DFT results

Q: What does r²SCAN-D4//ωB97X-D3(BJ) give for the reactant complex of the gas-phase silylation GaF3 + SiHCl3 → Ga(SiCl3)F2 + HF (singlet) (remark: not checked against measurements)?
A: The relative enthalpy ΔH at 298 K (isolated reactants taken as zero) is -50.1 kJ/mol.

Task: estimate the PBE0-D3(BJ)//ωB97X-D3(BJ) result for the gas-phase adduct of Al(CH3)2(OH) with H2O preceding protonolysis to Al(CH3)(OH)2 and CH4 (spin multiplicity 1) (remark: not checked against measurements).
Answer: relative enthalpy ΔH at 298 K (isolated reactants taken as zero) -71.6 kJ/mol

Task: estimate the ωB97M-V//ωB97X-D3(BJ) result for the reactant complex of the gas-phase protolysis WHCp2Cl + HCl → WCp2Cl2 + H2 (spin multiplicity 1) (remark: not checked against measurements).
Answer: relative enthalpy ΔH at 298 K (isolated reactants taken as zero) -33.7 kJ/mol

Task: estimate the r²SCAN-D4//ωB97X-D3(BJ) result for an intermediate in the insertion channel leading to Ti(GeH2I)I3 in the gas-phase TiI4 + GeH2 reaction (singlet, with both the reactant and the product bonds) (remark: not checked against measurements).
Answer: relative enthalpy ΔH at 298 K (isolated reactants taken as zero) -121.1 kJ/mol

Task: estimate the PW6B95-D3(BJ)//ωB97X-D3(BJ) result for the reactant complex of the gas-phase protolysis Pt(NH2)F5 + NH3 → Pt(NH2)2F4 + HF (triplet) (remark: not checked against measurements; strong spin-orbit coupling is left out).
Answer: relative enthalpy ΔH at 298 K (isolated reactants taken as zero) -118.3 kJ/mol

Q: What does r²SCAN-D4//ωB97X-D3(BJ) give for an intermediate of the gas-phase ligand exchange Ir(acac)(CO)2 + TiCl4 → IrCl(CO)2 + Ti(acac)Cl3 (singlet, with both the old and the new bonds; acac: acetylacetonate) (remark: not checked against measurements)?
A: The relative enthalpy ΔH at 298 K (isolated reactants taken as zero) is -42.1 kJ/mol.

Q: What does ωB97M-V//ωB97X-D3(BJ) give for the product complex of the gas-phase silylation Cu(dmap)2 + SiHCl3 → Cu(SiCl3)(dmap) + Hdmap (doublet; Hdmap: 1-dimethylamino-2-propanol, dmap: 1-dimethylamino-2-propoxide) (remark: not checked against measurements)?
A: The relative enthalpy ΔH at 298 K (isolated reactants taken as zero) is -34.5 kJ/mol.

Q: What does PW6B95-D3(BJ)//ωB97X-D3(BJ) give for the reactant complex of the gas-phase abstraction Si(CH3)3(N(CH3)2) + Cl → Si(CH3)3(N(CH2)(CH3)) + HCl (total electron spin 1/2) (remark: not checked against measurements)?
A: The relative enthalpy ΔH at 298 K (isolated reactants taken as zero) is -106.3 kJ/mol.

Q: What does PBE0-D3(BJ)//ωB97X-D3(BJ) give for an intermediate of the gas-phase protolysis Ti(CH3)2Cp2 + HI → Ti(CH3)Cp2I + CH4 (singlet spin state, no reacting bonds other than Ti–C (old) and H–C (new)) (remark: not checked against measurements)?
A: The relative enthalpy ΔH at 298 K (isolated reactants taken as zero) is -51.7 kJ/mol.

Q: What does r²SCAN-D4//ωB97X-D3(BJ) give for the product complex (PC) for the abstraction RhCl3(g) + GeH3(g) → RhCl2(g) + GeH3Cl(g) (total electron spin 1/2) (remark: not checked against measurements; a ground state's spin is unsure)?
A: The relative enthalpy ΔH at 298 K (isolated reactants taken as zero) is -264.2 kJ/mol.

Task: estimate the PW6B95-D3(BJ)//ωB97X-D3(BJ) result for the product complex for the gas-phase ligand-exchange reaction PtF6 + In(CH3)3 → Pt(CH3)F5 + In(CH3)2F (triplet state) (remark: not checked against measurements; strong spin-orbit coupling is left out).
Answer: relative enthalpy ΔH at 298 K (isolated reactants taken as zero) -547.3 kJ/mol

Q: What does PBE0-D3(BJ)//ωB97X-D3(BJ) give for the reactant complex of the gas-phase ligand exchange Cu(acac)2 + SiH(CH3)3 → CuH(acac) + Si(CH3)3(OC(CH3)(CHC(CH3)(O))) (doublet; acac: acetylacetonate) (remark: not checked against measurements)?
A: The relative enthalpy ΔH at 298 K (isolated reactants taken as zero) is -24.3 kJ/mol.

Task: estimate the PW6B95-D3(BJ)//ωB97X-D3(BJ) result for the product complex of the gas-phase ligand exchange Ti(N(CH3)2)2Cl2 + SiH2Cl2 → Ti(N(CH3)2)Cl3 + SiH2ClN(CH3)2 (singlet) (remark: not checked against measurements).
Answer: relative enthalpy ΔH at 298 K (isolated reactants taken as zero) -62.5 kJ/mol

Task: estimate the r²SCAN-D4//ωB97X-D3(BJ) result for the reactant complex of the gas-phase protolysis Ru(CH3)Cp(CO)2 + HCOOH → Ru(HCOO)(CH3)(CO)2 + CpH (spin multiplicity 1) (remark: not checked against measurements).
Answer: relative enthalpy ΔH at 298 K (isolated reactants taken as zero) -24.2 kJ/mol

Task: estimate the PW6B95-D3(BJ)//ωB97X-D3(BJ) result for the product complex for the gas-phase ligand-exchange reaction BH2Br + AlH3 → BH3 + AlH2Br (spin multiplicity 1) (remark: not checked against measurements).
Answer: relative enthalpy ΔH at 298 K (isolated reactants taken as zero) -238.9 kJ/mol

Q: What does PW6B95-D3(BJ)//ωB97X-D3(BJ) give for the reactant complex of the gas-phase protolysis TaI5 + HN(CH3)2 → Ta(N(CH3)2)I4 + HI (singlet) (remark: not checked against measurements)?
A: The relative enthalpy ΔH at 298 K (isolated reactants taken as zero) is -112.2 kJ/mol.